First-principles data

Formula & Case & Functional & Remark & Optical effective mass of the undoped host at the same hole concentration in the rigid-band approximation [mₑ] & Unscreened plasma frequency ħω_p (rigid-band model of the undoped host, same hole density) [eV] \\
\hline
SiGe (space group F-43m) doped with 8.7×10²⁰ cm⁻³ Ga occupying 3.7% of the Ge sublattice & ordered alloy phase, periodic dopants in the neutral charge state, undoped r2SCAN lattice vectors, spin-orbit effects omitted & HSE06 on r²SCAN geometries & this method missed its lab check & 0.329 & 1.91 \\